Ti2AgB2 (Cmmm) / PET-OMAD-S (machine-learned potential) / bulk modulus: 154 GPa
Sn2GeSi5 (P3m1) / GFN1-xTB (tight binding) / bulk modulus: 68 GPa
TaGe (P2$_{1}$3) / r2SCAN / electronic DOS in a window of about ±0.2 eV centered on the Fermi energy: 0.284 states/eV per atom
TiRuNiAl (P4mm) / MACE-MPA-0 (machine-learned potential) (remark: without LO-TO splitting) / top zone-centre optical mode: 347 cm^-1